gas-phase reaction Sn(NiPr2)4 → Sn(NHiPr)(NiPr2)3 + propene by transition-state theory on PBE0-D3(BJ) (remark: not checked against measurements) => log10 of the high-pressure-limit unimolecular rate constant k∞ in s⁻¹ at 200 °C -14.9, log10 of the high-pressure-limit unimolecular rate constant k∞ in s⁻¹ at 300 °C -9.9, log10 of the high-pressure-limit unimolecular rate constant k∞ in s⁻¹ at 400 °C -6.5
a-InGaZnO4 (cooling rate 270 K/ps), O vacancy (charge +1; the missing O was bonded to 1 In, 1 Ga and 2 Zn; nearest metals Ga at 1.8 Å, Zn at 2.1 Å, In at 2.3 Å, Zn at 2.7 Å and Ga at 3.5 Å) by LAK on r²SCAN geometries (remark: not checked against measurements; a learned potential made the glass; it may ionize in a larger cell; this form is never the stable one in HSE06) => standard deviation σ of the entire In, Ga and H hyperfine pattern in ESR 43.4 mT, second-moment width √M2 of the full In, Ga and H ESR hyperfine envelope omitting the nucleus with the largest share of M2 14.0 mT, spin participation number divided by the number of atoms in the cell (N ≈ 170) 0.058